DFT results

HSE run on MgO in Fm-3m, vacancy of O next to a vacancy of O, in its lowest form at each charge (remark: the pair may not be bound; the supercell may bias an open shell's anisotropy; a doubtful electronic state; not checked against measurements) finished: Fermi level above E_V at which the stable charge state changes between +2 and +1, for a hydrostatic volume change of -1.5% = 3.253 eV, Fermi level above E_V at which the stable charge state changes between +2 and +1, for a hydrostatic volume change of +1.5% = 3.321 eV, E_v-referenced +2/+1 charge-state transition energy at -2% biaxial strain in the (001) plane, most favourable orientation = 3.151 eV, E_v-referenced +2/+1 charge-state transition energy at +2% biaxial strain in the (001) plane, most favourable orientation = 3.307 eV, Fermi level above E_V at which the stable charge state changes between +2 and +1, for the lowest-energy defect orientation at -1% strain under uniaxial stress along [110] = 3.236 eV, Fermi level above E_V at which the stable charge state changes between +2 and +1, for the lowest-energy defect orientation at +1% strain under uniaxial stress along [110] = 3.260 eV
HSE run on bixbyite indium sesquioxide, Rh_In, most stable geometry for each charge state (remark: the supercell may bias an open shell's anisotropy; not checked against measurements) finished: Fermi level above E_V at which the stable charge state changes between +2 and +1, for a hydrostatic volume change of -1.5% = 0.396 eV, Fermi level above E_V at which the stable charge state changes between +2 and +1, for a hydrostatic volume change of +1.5% = 0.489 eV, E_v-referenced +2/+1 charge-state transition energy at -2% biaxial strain in the (001) plane, most favourable orientation = 0.355 eV, E_v-referenced +2/+1 charge-state transition energy at +2% biaxial strain in the (001) plane, most favourable orientation = 0.526 eV, Fermi level above E_V at which the stable charge state changes between +2 and +1, for the lowest-energy defect orientation at -1% strain under uniaxial stress along [110] = 0.443 eV, Fermi level above E_V at which the stable charge state changes between +2 and +1, for the lowest-energy defect orientation at +1% strain under uniaxial stress along [110] = 0.460 eV
HSE run on cubic boron nitride in F-43m, cubic, C_N, most stable geometry for each charge state (remark: not checked against measurements) finished: Fermi level above E_V at which the stable charge state changes between 0 and -1, for a hydrostatic volume change of -1.5% = 0.992 eV, Fermi level above E_V at which the stable charge state changes between 0 and -1, for a hydrostatic volume change of +1.5% = 0.994 eV, E_v-referenced 0/-1 charge-state transition energy at -2% biaxial strain in the (001) plane, most favourable orientation = 0.954 eV, E_v-referenced 0/-1 charge-state transition energy at +2% biaxial strain in the (001) plane, most favourable orientation = 0.849 eV, Fermi level above E_V at which the stable charge state changes between 0 and -1, for the lowest-energy defect orientation at -1% strain under uniaxial stress along [110] = 0.964 eV, Fermi level above E_V at which the stable charge state changes between 0 and -1, for the lowest-energy defect orientation at +1% strain under uniaxial stress along [110] = 0.957 eV
HSE run on corundum (aluminium oxide), Hf_Al, most stable geometry for each charge state (remark: the supercell may bias an open shell's anisotropy; not checked against measurements) finished: Fermi level above E_V at which the stable charge state changes between 0 and -1, for a hydrostatic volume change of -1.5% = 7.589 eV, Fermi level above E_V at which the stable charge state changes between 0 and -1, for a hydrostatic volume change of +1.5% = 7.313 eV, (0/-1) charge transition level above the VBM at -2% biaxial strain in the (001) plane = 7.709 eV, (0/-1) charge transition level above the VBM at +2% biaxial strain in the (001) plane = 6.994 eV, Fermi level above E_V at which the stable charge state changes between 0 and -1, at -1% strain under uniaxial stress along [100] = 7.516 eV, Fermi level above E_V at which the stable charge state changes between 0 and -1, at +1% strain under uniaxial stress along [100] = 7.372 eV